Simulation summary

| Formula | Space group | System | Theory | Remark | Result |
|---|---|---|---|---|---|
| WMo2CrN4 | P-6m2 | (11-20) surface, 5.6 Å film | HSE06 | - | theoretical E_g 0.00 eV |
| rhombohedral Ti7C2N5 | #166 | O substitutional on N (site 2 of 3), with 20% oxygen | MS-B86bl | - | DOS near E_F (about ±0.4 eV) 0.419 states/eV per atom |
| orthorhombic Cs2AgAuBr2Cl4 | #69 | - | r2SCAN | - | average volume per atom 31.3 Å³ per atom |
| monoclinic Ba3Cu6SiGe2 | #12 | - | r2SCAN | - | mass per unit volume 6.147 g/cm³; ⟨d_NN⟩ 2.620 angstrom; a-axis length 7.310 angstrom; b-axis lattice constant 12.65 angstrom; c lattice constant 6.150 angstrom; ∠(a, c) of the conventional cell 113.4 ° |
| Hf2ZrTiN2 | Amm2 | (010) surface, 7.5 Å film | r2SCAN | - | ⟨d_NN⟩ 2.155 angstrom; slab thickness d between the centres of the outermost atoms 6.499 angstrom; min. internuclear distance 2.090 angstrom |
| trigonal Ti3MoAl2 | #164 | (10-10) facet, 11.6 Å thick film | HSE06 | - | DOS near E_F (about ±0.2 eV) 0.421 states/eV per atom |
| monoclinic CaLaCuTe3 | #11 | - | vdW-DF | - | theoretical minimum vertical band gap 0.572 eV |
| rhombohedral BaSrPtGe | #160 | (11-20) facet, 8.8 Å thick film | r2SCAN | - | workfunction 2.62 eV |
| hexagonal La3RhAl3Ge2 | #189 | - | r2SCAN+D3(BJ)-ATM+SOC | doubtful: it includes the strain energy of another functional's geometry | ΔH_f -0.85 eV/atom |
| monoclinic Cd2Hg2Mg3Zn3Se10 | #6 | - | PBEsol | - | mass per unit volume 5.388 g/cm³; ⟨d_NN⟩ 2.530 angstrom; a-axis length 7.267 angstrom; b-axis lattice constant 4.181 angstrom; c lattice constant 17.27 angstrom; ∠(a, c) of the conventional cell 98.28 ° |
| BaRhPtIn2 | P4/nmm | - | LDA | - | DOS near E_F (about ±0.4 eV) 0.489 states/eV per atom |
| W3Mo2S10 | - | neutral S-site vacancy (site 4 of 5) in a sheet, cell size N_atoms = 30 | BLYP | - | EA 4.34 eV |
| orthorhombic CuBSSe | #24 | P substitutional on S, 1-in-8 replacement | HSE06 | - | theoretical width of the largest electronic gap close to E_F 1.460 eV; theoretical E_gap (HOMO-LUMO) 0.772 eV; total spin magnetic moment of the cell 1 μ_B; largest on-site spin moment 0.187 μ_B |
| monoclinic SnZrNb2S8 | #10 | - | optB86b-vdW | - | DOS near E_F (about ±0.4 eV) 0.441 states/eV per atom |
| monoclinic molybdenum tetrabromide (MoBr4) | #12 | - | r2SCAN+rVV10 | - | a-axis length 12.20 angstrom; b-axis lattice constant 6.928 angstrom; c lattice constant 8.613 angstrom |
| orthorhombic Pt5AgZn6 | #65 | (0 1 0) facet, 12.0 Å thick film | r2SCAN+SOC | doubtful: it includes the strain energy of another functional's geometry | surface energy per unit area 1.70 J/m^2 |
| monoclinic Ta2Pd4Au3 | #12 | (0 0 1) facet, 16.3 Å thick film | PBEsol | - | surface energy per unit area 1.86 J/m^2 |
| Cs2Au4AsP | Amm2 | - | TPSS | - | excess enthalpy over a mechanical mixture of Cmcm CsAu2P and Cmcm CsAu2As 3.746 meV/atom |
| Y3VPd12 | P4/mmm | neutral Y-on-Pd antisite (site 2 of 5), 32-atom cell, from the pure elements | r2SCAN+rVV10 | - | formation energy E_f -0.38 eV |
| Pt2Te | P63/mmc | (10-11) surface, 12.6 Å film | r2SCAN | - | workfunction 4.99 eV |
| tetragonal LaRu2SiAs | #107 | neutral Ru-site vacancy, cell size N_atoms = 25 | PBEsol | - | DOS near E_F (about ±0.4 eV) 0.512 states/eV per atom |
| monoclinic InAl3P4 | #7 | - | HSE12 | - | theoretical width of the largest electronic gap close to E_F 2.829 eV; theoretical E_gap (HOMO-LUMO) 2.829 eV |
| rhombohedral Sc4Ag2ZnAl | #166 | neutral Ag on the Al site, 32-atom simulation cell, with respect to the elemental phases | HSE06 | doubtful: it includes the strain energy of another functional's geometry | formation energy E_f 0.41 eV |
| LuZnSn2 | - | (100) surface slab, thickness of about 8 Å, with substitution of the outermost Lu by Sc | SG4 | - | DOS near E_F (about ±0.2 eV) 0.658 states/eV per atom |
| NbFeNiGa | I-4m2 | (100) surface, 3.8 Å film | r2SCAN+rVV10 | - | theoretical E_g 0.00 eV |
| tetragonal Ag2In | #141 | (1 0 1) facet, 8.2 Å thick film | vdW-DF2 | doubtful | DOS near E_F (about ±0.2 eV) 0.389 states/eV per atom |
| monoclinic Ca2Y3S6 | #12 | neutral Xe interstitial, 33-atom simulation cell, with respect to the elemental phases | SG4 | doubtful: it includes the strain energy of another functional's geometry | formation energy E_f 3.16 eV |
| monoclinic Rh3NiB2 | #12 | - | N12 | - | theoretical E_g 0.00 eV |
| tetragonal MgMoPd6 | #123 | Li substitutional on Pd (next to 4 Mo and 8 Pd), 1-in-24 replacement | SevenNet-l3i5 (machine-learned potential) | - | substitution energy -0.16 eV |
| orthorhombic IrRh2In3 | #65 | - | r2SCAN | - | a-axis length 4.422 angstrom; b-axis lattice constant 13.25 angstrom; c lattice constant 6.780 angstrom; mass per unit volume 12.42 g/cm³; ⟨d_NN⟩ 2.777 angstrom; min. internuclear distance 2.768 angstrom |
| LaAuAgGe2 | I-4m2 | (100) surface, 8.7 Å film | HISS | - | theoretical E_g 0.00 eV |
| monoclinic Si5CGe4 | #8 | (0 1 0) facet, 7.5 Å thick film | PBEsol | - | theoretical E_g 0.00 eV |